Q: What does r²SCAN give for tetragonal (P42/nmc) ZrO2 with Ge on 6.25% of the cation sites (clamped to the polar phase's (111) plane at -1% biaxial strain, in its own lowest orientation, one quasi-random Zr30Ge2O64 cell) (remark: not checked against measurements)?
A: The shortest edge of the pseudocubic cell is 5.073 Å, the middle edge of the pseudocubic cell is 5.076 Å and the longest edge of the pseudocubic cell is 5.264 Å.